## rock salt MgO, platinum substituting for magnesium (Pt_{Mg}), neutral, 2 unpaired electrons, 1e20 defects/cm³
HSE06 (partly with r²SCAN force constants) + T-matrix and Boltzmann transport results
remark: the same calculation in r2SCAN missed its lab check; leaves out scattering by the defect's spin or reorientation
reduction of the lattice thermal conductivity at 300 K: 31 %
added thermal resistivity at 300 K: 8.0 m K/kW

## ZnInGaO4 (R3m), scandium substituting for indium (Sc_{In}), ordered model, neutral, 1e20 defects/cm³, averaged over directions
HSE06 (partly with r²SCAN force constants) + T-matrix and Boltzmann transport results
remark: the same calculation in r2SCAN missed its lab check; the real, disordered material conducts heat much less well; probably a little high, from the phonon mesh
reduction of the lattice thermal conductivity at 300 K: 5.2 %
added thermal resistivity at 300 K: 2.2 m K/kW

## F-loss channel forming Co(CO)3⁻ in DEA to gaseous CoF(CO)3
PBE0-D3(BJ)//ωB97X-D3(BJ) results
remark: not checked against measurements; the double hybrid and the other functionals disagree; a ground state's spin is unsure
thermochemical threshold energy at 0 K: 2.58 eV

## C2H6 adsorbate on a hydroxylated Y2O3(111) surface (bixbyite structure) with a bridging OH coverage of 3.1 per nm², coverage 0.52 per nm², intact
r²SCAN+rVV10 results
net Bader charge on the adsorbate: -0.03 e
vacuum level shift on adsorption: -0.07 eV

## fluorinated monoclinic-phase ZrO2(001), 7.5 bridging F per nm², after adsorbing 3.7 HF per nm², 1.07 nm² cell
HSE06//r²SCAN+rVV10 results
shift of the vacuum level from the unmodified surface (against the potential deep in the slab): 0.12 eV

## InP (F-43m), γ-line for a rigid shift of 1/6[11-2] on the (111) plane, in the glide set, beside an intrinsic fault, as in twinning
r²SCAN results
remark: not checked against measurements
unstable stacking fault energy (relaxed only along the normal, relative to the perfect crystal): 1114 mJ/m²
fraction of the slip at the energy's maximum (relaxed only along the normal): 0.5
greatest restoring stress (relaxed only along the normal): 14.91 GPa
fault energy after the whole slip (relaxed only along the normal, relative to the perfect crystal): 21.5 mJ/m²

## amorphous indium gallium zinc oxide with an atomic ratio of In:Ga:Zn = 10:1:1, O atom (bonded to 3 In; 3.70 Å from the defect) at an O vacancy holding two H (charge +2; as one H on metal and a hydroxyl; the missing O was bonded to 2 In, 1 Ga and 1 Zn; nearest metals In at 2.1 Å, Zn at 2.2 Å, In at 2.2 Å, Ga at 2.4 Å and Ga at 3.7 Å)
HSE06 on r²SCAN geometries results
remark: such values missed their lab check; a learned potential made the glass
quadrupole coupling C_Q of ¹⁷O: 6.19 MHz

## CO2 adsorbed on the CO-precovered (8.5 nm⁻²), Al/Ni-terminated NiAl(110) surface, 0.94 nm² cell
optB88-vdW//rev-vdW-DF2 results
remark: the same calculation in rev-vdW-DF2 missed its lab check on clean surfaces
adsorption energy (negative if bound): -0.28 eV

## methylated a-SiO2 representing SiOCH, with surface densities of 2.8 nm⁻² for Si-CH3 and 1.4 nm⁻² for OH, reaction O-H* + Ru(EtCp)(NC4H4) → O-Ru(NC4H4)* + EtCpH (Ru(EtCp)(NC4H4) = (ethylcyclopentadienyl)(pyrrolyl)ruthenium), 1.45 nm² cell
r²SCAN+rVV10 results
remark: one patch of a glass that a learned potential made; the slab may have a lower form
Bader charge of the reacting O atom at the transition state: -1.57 e
Bader charge of the reacting H atom at the transition state: 0.21 e
Bader charge of the reacting Ru atom at the transition state: 0.84 e

## the aqueous cleavage of the Si-O bond of SiF3-OB(OH)3⁻ (a cluster model of borosilicate glass) by F⁻, 3 further explicit waters, etchant at 1 mol/L, associative path
ωB97M-V/SMD//B3LYP-D4 results
remark: this method missed its lab check; continuum solvation is poor at so high a charge
gas-phase electronic part of the Gibbs energy barrier at 25 °C: 93.3 kJ/mol
continuum solvation part of the Gibbs energy barrier at 25 °C: -43.2 kJ/mol
zero-point part of the Gibbs energy barrier at 25 °C: -9.4 kJ/mol
thermal enthalpy part of the Gibbs energy barrier at 25 °C: -6.8 kJ/mol
entropic (-TΔS) part of the Gibbs energy barrier at 25 °C: 15.7 kJ/mol

## the aqueous conversion of [Zn(C2H7O7P2)(H2O)4]⁺ (octahedral, singlet, ligand bound by 2 phosphoryl O, protonated at alcohol O and phosphoryl O ×3) to [Zn(C2H7O7P2)(H2O)5]⁺ (octahedral, singlet, ligand bound by 1 phosphoryl O, protonated at alcohol O and phosphoryl O ×3), balanced by liquid water; ligand, in any protonation state: 1-hydroxyethane-1,1-diphosphonate
ωB97M-V/SMD//B3LYP-D4 with 12 explicit outer waters and a learned potential's vibrations results
remark: not checked against measurements; unsure by about 10 kJ/mol
standard Gibbs energy change at 25 °C: 1.0 kJ/mol

## polar orthorhombic (Pca21) HfO2 with Ca on 3.12% of the cation sites and compensating vacancies on 1.56% of the O sites, (111) film at -1% biaxial strain, one quasi-random Hf31CaO63 cell, uniform polarization reversal with oxygen crossing the cation planes, through Pbcm
r²SCAN+rVV10 results
volume per cation site (at the transition state): 32.33 Å³
calculated band gap (at the transition state): 3.8 eV

## first transition state in the aqueous cleavage of the Si-O bond of Si(NHSiH3)2(OH)-OSiH3 (a cluster model of silicon oxynitride) by water, 3 further explicit waters, in pure water, associative path; at this point: Si-O forms and 2 H transfers
ωB97M-V/SMD//B3LYP-D4 results
Si-O Wiberg bond order (bond to the leaving group): 0.51
intrinsic atomic orbital charge on the central Si: 1.77 e
intrinsic atomic orbital charge on the leaving O: -1.02 e
Si-O Wiberg bond order (forming bond): 0.50

## YSi (Cmcm), 0.2 at.% excess Si
PBEsol + transition-state theory with r²SCAN vibrations results
remark: the same calculation in r2SCAN missed its lab check on diffusion in compounds; a lower path may exist
Arrhenius activation energy at 300 °C of the net-transport (not tracer) diffusivity of Y (along a): 2.33 eV
log10 of the net-transport (not tracer) diffusivity of Y in cm²/s at 100 °C (along a): -37.2
log10 of the net-transport (not tracer) diffusivity of Y in cm²/s at 300 °C (along a): -26.3
log10 of the net-transport (not tracer) diffusivity of Y in cm²/s at 400 °C (along a): -23.2

## InAs (F-43m), Frank partial of vacancy type, Burgers vector 1/3⟨111⟩, line along ⟨110⟩, fault plane (111), lowest core structure found, dipole array with cores 16 Å apart
HSE06 on r²SCAN geometries results
remark: this method missed its lab check; the cell has little or no gap, so it may not be converged
highest filled level above the bulk valence band (over both cores, with a bulk gap of 0.36 eV): 0.40 eV
lowest empty level above the bulk valence band (over both cores, with a bulk gap of 0.36 eV): 0.54 eV

## reactant complex of the gas-phase reaction HfCpCl3 + SiH(NH2)3 → HfHCl3 + Si(NH2)3(cyclo[CHCHCHCHCH]), singlet; second reactant: a molecular model of a hydride on nitride; surface modeled: silicon nitride
ωB97X-D3(BJ) results
Hf-C distance (bond that the reaction breaks): 2.48 Å
Hf-C Mayer bond order (bond that the reaction breaks): 1.88
Si-H distance (bond that the reaction breaks): 1.52 Å
Si-H Mayer bond order (bond that the reaction breaks): 0.73
Hf-H distance (bond that the reaction forms): 2.23 Å
Hf-H Mayer bond order (bond that the reaction forms): 0.23

## CO on bare TiO2 anatase (101), coverage 0.86 per nm², intact
RPA@PBEsol//r²SCAN+rVV10 results
adsorption energy (negative if bound): -0.36 eV

## Si3N4 (amorphous, 4.3 F and 4.3 NH per nm² of surface), reaction N-H* + MoF6 → N-MoF5* + HF, 1.16 nm² cell
HSE06-D3(BJ)//r²SCAN+rVV10 results
remark: r2SCAN+rVV10 missed its lab check on barriers; its edge-sharing tetrahedra may be unusually reactive; one patch of a glass that a learned potential made; the slab has a lower form
activation barrier (from the adsorbed state): 0.86 eV
transition-state energy (relative to the separated reactants): 0.46 eV

## non-crystalline TaN, melt-quenched
r²SCAN on PBEsol geometries results
remark: a learned potential made the glass
rough share of the projected density of states at the Fermi level (on Ta): 88 %
rough share of the projected density of states at the Fermi level (on N): 12 %

## amorphous In-Ga-Zn oxide (In:Ga:Zn = 1:2:1), Ga atom (bonded to 4 O; 2.63 Å from the defect) at interstitial H (charge -1; as a hydroxyl; nearest metals Ga at 2.3 Å, In at 2.5 Å, Ga at 2.6 Å, In at 2.8 Å and Ga at 2.9 Å)
r²SCAN results
remark: not checked against measurements; a learned potential made the glass; it may ionize in a larger cell; metals trap two of the electrons, and in HSE06 such forms are almost never as stable as charge +1; includes a lasting rearrangement of the glass; without the cell's charged background, about 0.2 eV higher per unit of positive charge; with the core hole its sign may differ
initial-state Ga 1s binding-energy shift (relative to its element's mean in the defect-free film): -0.10 eV
initial-state Ga 1s binding-energy shift (relative to the same atom without the defect): 0.00 eV

## gas-phase ion-pair formation e⁻ + BMe2(iPr) → BMe2⁺ + iPr⁻ + e⁻
B2GP-PLYP-D3(BJ)//ωB97X-D3(BJ) results
remark: not checked against measurements
thermochemical threshold energy at 0 K: 10.33 eV

## HfOF2 in the amorphous phase, reaction Hf(CH3)* + F* + CH4(g) → Hf(CH3)2* + HF(g) at a top Hf atom (originally bonded to 6 F), 1.39 nm² cell
ωB97M-V//r²SCAN+rVV10 results
remark: not checked against measurements; one site of one small amorphous model
reaction energy of the ligand's uptake: 2.51 eV

## an extra Ru atom in amorphous Si4O5N2, charge 0, mean over cells
r²SCAN+rVV10 on r²SCAN geometries results
remark: not checked against measurements; a learned potential made the glass
barrier to migrate 10 Å from its lowest site: 2.97 eV

## gas-phase reaction Ti(NMe2)3(OAc) → Ti(NMe2)3 + OAc
a collision-limit estimate on r²SCAN-D4//PBE0-D3(BJ) results
remark: not checked against measurements
log10 of an upper bound on the high-pressure rate constant in s⁻¹ (200 °C): -31.4
log10 of an upper bound on the high-pressure rate constant in s⁻¹ (300 °C): -22.5
log10 of an upper bound on the high-pressure rate constant in s⁻¹ (400 °C): -16.2